Computed values

Compound, Space group, Functional, Cell volume per atom [Å³ per atom]
TaRuAu intermetallic, "I4mm, tetragonal", GGA-PBEsol, 16.0